Q: What does r2SCAN+rVV10 give for the band of the rock of CH2 bonded to C and O (mixed with the bend of OH bonded to C and Hf; skeletal bend at OH bonded to C and Hf; the 3rd highest in wavenumber of 3 such; one mode per cell) at the reacting site after the step O-HfCl3* + glycol → O-HfCl2(OCH2CH2OH)* + HCl (earlier: HfCl4 binds at O-H and loses Cl as HCl) on SiO2(101) (α-cristobalite, 4.9 single silanols/nm²) (1.6 nm² supercell) (remark: the product may have lower forms)?
A: The portion of the band attributable to the stated motion is 38 %.